CaCu2Se2 (P-3m1) by HSEsol => calculated smallest direct gap 1.861 eV, hole mass (harmonic mean over directions) 0.313 m_e
Pb3GeSe4 (P4/mmm), on the lattice of Pb3SnSe4 by GFN1-xTB (tight binding) (remark: without LO-TO splitting) => top optical phonon 177 cm-1
KSnFI2 (P21/m), under biaxial strain of +3% in the (001) plane by HSE06+D3(BJ) => calculated band gap 3.0 eV
ScPtPd2 (P4/mmm), at 10 GPa by PBEsol => lowest optical phonon at the zone centre (negative if imaginary) 144.2 cm⁻¹
Ni4CuAgAl2 (Cmmm) by r2SCAN => volume 12 Å³/atom
BeAu2SiS4 (I-4) by EV93 => mean electron mass 0.24 m_e
scandium orthoarsenate (Cmmm) by r2SCAN => mean electron mass 0.36 m_e
BaPb2Te3 (P-3m1) by revTPSS => volume 37 Å³/atom
GaB2NAs2 (P3m1) by r2SCAN => lowest optical phonon at the zone centre (negative if imaginary) 106.7 cm⁻¹
Mg4Cd2TeSe5 (P1), -1% uniaxial strain along [001] by r2SCAN => volume 28 Å³/atom
KAsS2 (P-3m1) by LDA => bulk modulus 55 GPa
Ca6PtAg (Amm2), uniaxially strained by +2.25% along [010], zero transverse strain by r2SCAN => lowest optical phonon at the zone centre (negative if imaginary) 55.50 cm⁻¹
K2NaTa3O9 (P-3m1) by PBEsol => bulk modulus 204 GPa
Cs2SiP2 (Ibam) by r2SCAN => energy of formation -0.6 eV/atom
Ti6GaC (R-3) by MACE-MPA-0 (machine-learned potential) => bulk modulus 122 GPa
InAlAsSb (R3m) by r2SCAN (remark: without LO-TO splitting) => top optical phonon 331 cm-1
Ca2AuMg (P4/mmm) by PET-OMAD-S (machine-learned potential) (remark: without LO-TO splitting) => top optical phonon 261 cm-1
NiAs-type IrSn, under biaxial strain of +0.5% in the (11-20) plane by PBEsol => lowest optical phonon at the zone centre (negative if imaginary) 103.3 cm⁻¹
PbCd3Se2Te2 (Cm) by rev-vdW-DF2 => mean electron mass 0.22 m_e
In2GaAs3 (I-4m2) by HSE06 (remark: doubtful: it includes the strain energy of another functional's geometry) => energy of formation -0.4 eV/atom
hafnium(III) nitride (P63/mmc) by rVV10 => calculated band gap 0.0 eV; vs measured: HfN (Fm-3m): band gap = 0 eV (a metal, no gap)
CaNiCuSi2 (I-4m2) by PET-OMat-S (machine-learned potential) => elastic constant C44 58.68 GPa, Poisson's ratio (Hill average) 0.272, longitudinal speed of sound in a polycrystal 6.072 km/s, transverse speed of sound in a polycrystal 3.401 km/s, elastic Debye temperature 449.3 K
antiperovskite Gd3AlC, under biaxial strain of -2.4% in the (001) plane by SevenNet-0 (machine-learned potential) => volume 23 Å³/atom
CdGa4P4Se (R3m) by DD-r2SCANH => calculated band gap 2.3 eV
HfZrCN (Pmm2) by r2SCAN => volume 12 Å³/atom
Rb2PdOSe (Imm2), +5.4% shear, axes [010] and [001] by PET-OMat-S (machine-learned potential) => energy relative to the unstrained cell 1.293 meV/atom, shear stress 0.305 GPa
Al7NAs6 (R3m) by HSE06 => calculated smallest direct gap 0.761 eV
HfAsSb (P4/nmm) by PBEsol => density of states within about 0.2 eV of the Fermi level 0.331 states/eV per atom, shear modulus (Hill average) 37.38 GPa, Young's modulus (Hill average) 100.1 GPa, elastic constant C11 158.0 GPa, elastic constant C12 114.2 GPa, elastic constant C13 51.80 GPa
Lu2BiSbO6 (R3) by r2SCAN => lowest optical phonon at the zone centre (negative if imaginary) 44.91 cm⁻¹, mean electronic relative permittivity 4.058, long-wavelength refractive index (mean over directions) 2.014, birefringence (extraordinary less ordinary index) -0.052
Ti3Pt2Si (P4/mmm) by TM => volume 15 Å³/atom
Sr4PbTe4Se (Cm) by PBEsol => volume 34 Å³/atom
Nb2PtPd3 (Pmm2) by PET-OMAD-S (machine-learned potential) => shear modulus (Hill average) 86.74 GPa, Young's modulus (Hill average) 229.0 GPa, Poisson's ratio (Hill average) 0.320, longitudinal speed of sound in a polycrystal 5.092 km/s, transverse speed of sound in a polycrystal 2.619 km/s, elastic Debye temperature 351.6 K